Computed values

AlGaTi4N2 [P-6m2] by BEEF-vdW (remark: doubtful: it includes the strain energy of another functional's geometry) -> ΔHf -1.14 eV/atom
Sc2SbTe(11-20) surface [R-3m], 6.2 Å film by TASK -> electron work function 3.19 eV
Ti3SiC [Cmcm], Mn_Ti defect (14-fold site), 1 in 18 by LDA -> density of states within about 0.4 eV of the Fermi energy 0.632 states/eV per atom, spin polarization around the Fermi energy 2.64 %, net magnetic moment of the simulation cell (spin only) 1.679 μ_B, maximum site-projected spin moment 2.215 μ_B
IrBaAs2(001) surface [Cmcm], 9.0 Å film by HSE06 -> calculated band-gap energy 0.00 eV
CdHg6ZnS8 [P-42m], neutral S vacancy (next to 3 Hg and 1 Zn), 32-atom cell, from the pure elements by MACE-MPA-0 (machine-learned potential) -> ΔEf 1.52 eV
AlZn2PdY4(10-10) surface [R-3m], 4.3 Å film by PBEsol -> surface energy σ 1.31 J m-2
MnLiF4(010) surface [P2_1/c], 9.3 Å film by r²SCAN+rVV10 -> surface energy σ 0.60 J m-2
NbTa11 [C2/m], Vac_Ta⁰ defect (site 3 of 5), 36-atom cell, Ta-rich by r2SCAN -> ΔEf 3.22 eV
CuNaBrI(11-20) surface [P3m1], 6.5 Å film by r2SCAN -> surface energy σ 0.08 J m-2
Hg3Zn2SeTe4 [C2] by WC (remark: doubtful: it includes the strain energy of another functional's geometry) -> ΔHf -0.27 eV/atom
potassium hexafluoronickelate(IV) [Fm-3m], Vac_F⁰ defect, 36-atom cell by PBEsol -> net magnetic moment of the simulation cell (spin only) 1 μ_B, maximum site-projected spin moment 0.697 μ_B
gadolinium indate [P6_3cm], Y_Gd defect (site 2 of 2), 1 in 6 by r2SCAN -> calculated largest eigenvalue gap in the neighborhood of the Fermi level 2.390 eV, calculated energy of the lowest unoccupied state relative to the highest occupied state 2.390 eV
Zn3BaP3 [Pm-3n] by PBEsol -> density of states within about 0.4 eV of the Fermi energy 0.177 states/eV per atom
ScGaO3 [R3c] by r2SCAN -> V/N 10.7 A^3/atom
CaMoSiO5 [C2/c], neutral O vacancy (site 3 of 3), 32-atom cell by r2SCAN -> maximum site-projected spin moment 0.991 μ_B
GaIn2PSb2(100) surface [I-4m2], 8.7 Å film by LDA -> electron affinity (EA) 4.09 eV
Co7Nb [Fm-3m], Co_Nb⁰ defect, 32-atom cell by LDA -> density of states within about 0.4 eV of the Fermi energy 1.393 states/eV per atom, spin polarization around the Fermi energy -29.89 %, net magnetic moment of the simulation cell (spin only) 34.68 μ_B, maximum site-projected spin moment 1.630 μ_B
WNbS3Se [P3m1], Vac_Se⁰ defect (site 1 of 2), 48-atom cell by r2SCAN (remark: doubtful: the cells may differ in a second way, such as a distortion that only some of them made, so their differences needn't come from the stated change) -> density of states within about 0.4 eV of the Fermi energy 0.390 states/eV per atom
Zr2Sc2N3, film with its surfaces parallel to the (001) planes, about 11 Å thick (on the ordered crystal's own axes), with Ti for the outermost Zr by HSE06 -> calculated band-gap energy 0.00 eV
HfSc3Mg2 [P4/mmm], Vac_Mg⁰ defect, 24-atom cell by r²SCAN-L -> density of states within about 0.4 eV of the Fermi energy 1.210 states/eV per atom
SrMgSe2 [R-3m] by PBEsol -> ΔHf -1.63 eV/atom
Ga4AgAu3Y2 [P-4m2], Au_Ga⁰ defect (site 3 of 3), 30-atom cell by r2SCAN -> density of states within about 0.4 eV of the Fermi energy 0.421 states/eV per atom
Sr7Ba2 [P-3m1], Ba_i⁰ defect, 36-atom cell by LDA -> density of states within about 0.4 eV of the Fermi energy 1.177 states/eV per atom
GaInPd2Ca, film with its surfaces parallel to the (100) planes, about 9 Å thick (on the ordered crystal's own axes), with Si for the outermost Ga by r2SCAN -> electron work function 3.88 eV